Simulation summary

- substitutional Ga on an In site near the amorphous HfO2/amorphous In2O3 interface, in the amorphous In2O3, 3.1 Å away from interface 1: HSE06 (remark: one site in one model; one charge is only metastable; the glass itself may hold the carrier; this method missed its lab check) (+2/+1) charge transition level above the VBM of amorphous In2O3 2.17 eV